DFT results

[PBEsol on HSE06 geometries] baddeleyite-type HfO₂, Sc substitutional on Hf adjacent to a Li interstitial defect, charge +1, spin 1/2, about C1 symmetry, nucleus: Sc with 7 O at 2.04 to 2.27 Å and 1 Li at 2.43 Å, part of the defect, 2.19 Å from the atom with the most spin: local spin population from Voronoi analysis = -0.009 electrons